First-principles data

According to r²SCAN, Rh5Pt6Zn (space group Immm) has a ρλ along the worst axis of 11.3 ×10⁻¹⁶ Ω m² and a transport spin polarization of 14 %.